Simulation summary

At the r²SCAN molecular dynamics level, one impact of a neutral 35 eV Ar atom on rearranged form of amorphous SiO2 with F (incident along the normal, aimed at a point 0.1 Å from the middle of the widest gap between the top atoms, on a line that passes 1.84 Å from F 0.5 Å below the top and 1.56 Å from O 1.2 Å below the top, slab at 0 K) (remark: the total energy wasn't well conserved; one trajectory, not a mean; a learned potential made the glass) shows an end-of-run kinetic energy of the non-escaping atoms at t = 489 fs of 8.52 eV, a final ΔE_pot (t = 489 fs) of 8.59 eV and a total energy absorbed by the damping that represents the bulk at the final time of 489 fs of 17.80 eV.
At the r²SCAN molecular dynamics level, one impact of a neutral 15 eV Ar atom on uncovered Cu(111) substrate (0° off normal, aimed 0.1 Å from the uppermost Cu, initial line of flight 0.10 Å from top Cu and 1.36 Å from Cu at depth 2.1 Å, T_sub = 0 K) (remark: one trajectory, not a mean) shows an end-of-run kinetic energy of the non-escaping atoms at t = 193 fs of 5.34 eV, a final ΔE_pot (t = 193 fs) of 4.51 eV and a total energy absorbed by the damping that represents the bulk at the final time of 193 fs of 2.50 eV.
According to r²SCAN molecular dynamics, one impact of a neutral 5 eV Cl atom on monolayer of MoS2 (incident along the normal, on a line that passes 1.44 Å from S at the top and 1.89 Å from S at the top, slab at 0 K) (remark: one trajectory, not a mean) has an end-of-run kinetic energy of the non-escaping atoms at t = 212 fs of 1.70 eV, a final ΔE_pot (t = 212 fs) of 1.72 eV and a total energy absorbed by the damping that represents the bulk at the final time of 212 fs of 0.07 eV.
At the r²SCAN molecular dynamics level, one impact of a neutral 35 eV Ar atom on bare Si(100), with buckled dimers (p(2×2)) (incident along the normal, on a line that passes 1.79 Å from Si at the top and 0.84 Å from Si 1.4 Å below the top, slab at 0 K) (remark: one trajectory, not a mean) shows an end-of-run kinetic energy of the non-escaping atoms at t = 517 fs of 7.76 eV, a final ΔE_pot (t = 517 fs) of 13.47 eV and a total energy absorbed by the damping that represents the bulk at the final time of 517 fs of 12.17 eV.
According to r²SCAN molecular dynamics, one impact of a neutral 15 eV He atom on uncovered W(100) substrate (incident along the normal, on a line that passes 0.19 Å from W 1.5 Å below the top and 0.21 Å from W 4.7 Å below the top, slab at 0 K) (remark: one trajectory, not a mean) has an end-of-run kinetic energy of the non-escaping atoms at t = 97 fs of 0.54 eV, a final ΔE_pot (t = 97 fs) of 0.53 eV and a total energy absorbed by the damping that represents the bulk at the final time of 97 fs of 0.01 eV.
At the r²SCAN molecular dynamics level, one impact of a neutral 14 eV Ar atom on graphite(0001) (incident at 45° from the normal, on a line that passes 1.42 Å from C at the top and 0.43 Å from C at the top, slab at 0 K) (remark: one trajectory, not a mean) shows an end-of-run kinetic energy of the non-escaping atoms at t = 180 fs of 3.97 eV, a final ΔE_pot (t = 180 fs) of 2.59 eV and a total energy absorbed by the damping that represents the bulk at the final time of 180 fs of 1.53 eV.
At the r²SCAN molecular dynamics level, one impact of a neutral 4 eV Xe atom on uncovered Pt(111) substrate (polar angle of incidence 45°, impact parameters of 1.53 Å and 1.54 Å with respect to two first-layer Pt atoms, surface temperature 0 K) (remark: one trajectory, not a mean) shows an end-of-run kinetic energy of the non-escaping atoms at t = 502 fs of 0.46 eV, a final ΔE_pot (t = 502 fs) of 0.59 eV and a total energy absorbed by the damping that represents the bulk at the final time of 502 fs of 0.51 eV.
At the r²SCAN molecular dynamics level, one impact of a neutral 15 eV Ar atom on clean (-111) surface of monoclinic HfO2 (incident along the normal, on a line that passes 0.80 Å from O 1.2 Å below the top and 1.59 Å from Hf 1.2 Å below the top, slab at 0 K) (remark: the total energy wasn't well conserved; one trajectory, not a mean) shows an end-of-run kinetic energy of the non-escaping atoms at t = 255 fs of 4.82 eV, a final ΔE_pot (t = 255 fs) of 5.42 eV and a total energy absorbed by the damping that represents the bulk at the final time of 255 fs of 2.26 eV.